Calculated properties

InAlAsBi (Pmm2, orthorhombic) was studied in PET-OMat-S (machine-learned potential), where its lowest zone-centre optic mode frequency (negative when imaginary) equals 46.49 1/cm. When ZnS (phase not stated) is measured, the electronic permittivity is 5.2 (optical dielectric constant) and the refractive index is 2.3 (at 1000 nm). When ZnS (wurtzite, P63mc) is measured, the size of the birefringence is 0.004 (single crystal, at 1400 nm). 6H-zinc sulphide (P63mc, hexagonal) was studied in PBE, where its lowest zone-centre optic mode frequency (negative when imaginary) equals 41.97 1/cm, its average electronic part of the relative permittivity equals 5.927, its isotropically averaged refractive index n(λ → ∞) equals 2.435 and its optical birefringence (extraordinary minus ordinary) equals 0.008. cesium hexachlorotitanate (Fm-3m, cubic) (at a pressure of 4.5 GPa) was studied in PBE, where its lowest zone-centre optic mode frequency (negative when imaginary) equals 67.57 1/cm. Within RPBE, magnesium chromate (I41/amd, tetragonal) is found to have a lowest zone-centre optic mode frequency (negative when imaginary) of 80.63 1/cm. Within PET-MAD-S 1.6 (machine-learned potential), CsGeBrI2 (P4/mmm) is found to have a lowest zone-centre optic mode frequency (negative when imaginary) of -119.6 1/cm. aluminum diboride (P6/mmm, hexagonal) (-1.5% isotropic strain within the (0001) plane) was studied in MACE-MPA-0 (machine-learned potential), where its lowest zone-centre optic mode frequency (negative when imaginary) equals 234.5 1/cm. Within PET-OMAD-S (machine-learned potential), CsRbW4N12 (F-43m, cubic) is found to have a lowest zone-centre optic mode frequency (negative when imaginary) of -223.4 1/cm. Within PBE, Pb2SiN2Cl2 (C2/m, monoclinic) is found to have a lowest zone-centre optic mode frequency (negative when imaginary) of -193.0 1/cm, an average electronic part of the relative permittivity of 5.201 and an isotropically averaged refractive index n(λ → ∞) of 2.280. Within MACE-MPA-0 (machine-learned potential), GaBPSb (R3m) is found to have a lowest zone-centre optic mode frequency (negative when imaginary) of 48.01 1/cm. Sc2O2Te (I4/mmm, tetragonal) was studied in RPBE, where its lowest zone-centre optic mode frequency (negative when imaginary) equals 36.02 1/cm. Within PET-OMat-S (machine-learned potential), Ge3Si (R3m) (+2.4% shear strain between [0001] and [11-20]) is found to have a lowest zone-centre optic mode frequency (negative when imaginary) of 65.25 1/cm. Within SevenNet-l3i5 (machine-learned potential), sodium niobium oxide (Amm2, orthorhombic) is found to have a lowest zone-centre optic mode frequency (negative when imaginary) of 49.23 1/cm. Within MACE-MPA-0+D3(BJ) (machine-learned potential), Y2OSe2 (Pnma, orthorhombic) is found to have a lowest zone-centre optic mode frequency (negative when imaginary) of 28.64 1/cm. Na2ClBr (R-3m) was studied in PBE (remark: doubtful), where its lowest zone-centre optic mode frequency (negative when imaginary) equals 85.52 1/cm. Within MACE-MPA-0 (machine-learned potential), PtCoSi (P3m1) is found to have a lowest zone-centre optic mode frequency (negative when imaginary) of 97.54 1/cm. Within PBEsol, ZnPbAl (P4mm, tetragonal) is found to have a lowest zone-centre optic mode frequency (negative when imaginary) of 27.12 1/cm.